First-principles data

compound	symmetry	system	functional	remark	result
Y3GeN	Cmcm, #63	-	r²SCAN	-	mean Bader basin volume (Y) 17.8 Å³; mean Bader basin volume (Ge) 35.1 Å³; mean Bader basin volume (N) 16.8 Å³
LaGa intermetallic	Pm-3m, #221	-	r²SCAN	-	elastic constant (C11) 80.5 GPa; elastic constant (C12) 44.6 GPa; elastic constant (C44) 43.9 GPa
NaCo2As3O10	P-1	-	r²SCAN+U	-	electron density of states mass 0.43 m_e; effective density of conduction states at 300 K 7.1e+18 per cm³; distance to the next conduction band of its spin 0.80 eV; hole mass 38 m_e; hole density of states mass 11 m_e; effective density of valence states at 300 K 9.3e+20 per cm³
Ni3Zn intermetallic	Pmmn, #59	-	r²SCAN	-	net magnetic moment 0.4 μB/atom
Sc5Ru4Sn intermetallic	P4/mmm, #123	99Ru Mössbauer spectrum	r²SCAN	-	mean isomer shift against Ru metal -0.12 mm/s
Ni2Al5 intermetallic	P63/mmc, #194	-	r²SCAN	-	interband ε2 (3 eV) 16; interband ε2 (5 eV) 9.4
Mg6Pd2Cu intermetallic	P-3m1, #164	-	r²SCAN	-	formation energy -0.3 eV/atom
Pd4GaAl3 intermetallic	R-3m, #166	-	r²SCAN	-	nearest neighbours (Pd–Al) 2.62 Å; nearest neighbours (Pd–Ga) 2.65 Å
BiOSe	I4/mmm, #139	-	r²SCAN	elastically unstable	density 8.14 g/cm³
CsAu2AsS4	I222, #23	-	r²SCAN+rVV10 shifted to the HSE06 gap	-	refractive index at long wavelengths 2.36; electronic permittivity 5.57; refractive index at 589 nm 2.55; birefringence at long wavelengths 0.197; birefringence at 589 nm 0.219; onset of direct absorption at 1 per μm 2.67 eV
Y3Ni8Ga intermetallic	R3m, #160	-	r²SCAN	-	plasma frequency 2.58 eV; rms Fermi velocity 2.19 ×10⁵ m/s; resistivity times mean free path 17.0 ×10⁻¹⁶ Ω m²; lowest plasma frequency 2.36 eV; highest plasma frequency 2.69 eV; resistivity times mean free path along best axis 15.9 ×10⁻¹⁶ Ω m²
C17H10N4O5	C2/c	-	r²SCAN+rVV10	-	electrons per atom (filled shells, C 2p) 2.5; band centre from the valence band top (filled shells, C 2p) -5.25 eV; electrons per atom (filled shells, H 1s) 0.6; band centre from the valence band top (filled shells, H 1s) -6.55 eV; electrons per atom (filled shells, O 2p) 4.6; band centre from the valence band top (filled shells, O 2p) -3.95 eV